Simulation summary

| Formula | Symmetry | Functional | Effective mass of electrons [mₑ] |
|---|---|---|---|
| Ag2CuBr3 | P-3m1 | PBE+D3(BJ) | 0.19 |